Computed values

Q: What does DFT-HSE06 give for hydrogen interstitial defect in a-In-Si-O, In/Si = 5/1 (remark: a learned potential made the glass; not checked against measurements; the RPA puts such levels lower in energy)?
A: The sample-to-sample standard deviation of the transition level ε(+1/-1) between the lowest-energy sites of the respective charge states, with only the hydride counted at q = -1 is 0.15 eV.

Task: estimate the DFT-r2SCAN result for hydrogen interstitial defect in a-Sn-Zn-O, Sn/Zn = 1/1 (remark: a learned potential made the glass; not checked against measurements; the RPA puts such levels lower in energy).
Answer: sample-to-sample standard deviation of the transition level ε(+1/-1) between the lowest-energy sites of the respective charge states, with only the hydride counted at q = -1 0.08 eV

Q: What does DFT-r2SCAN give for interstitial H in amorphous In-Hf-Zn oxide (In:Hf:Zn = 3:1:2) (remark: a learned potential made the glass; not checked against measurements; the RPA puts such levels lower in energy)?
A: The sample-to-sample standard deviation of the transition level ε(+1/-1) between the lowest-energy sites of the respective charge states, with only the hydride counted at q = -1 is 0.13 eV.

Q: What does DD-PBE0 give for hydrogen interstitial defect in a-In-Hf-O, In/Hf = 5/1 (remark: a learned potential made the glass; not checked against measurements; some of its traps are shallow in r2SCAN, and may ionise in a larger cell)?
A: The standard deviation across samples of the thermodynamic (+1/-1) transition level, each charge state at its most stable site is 0.22 eV.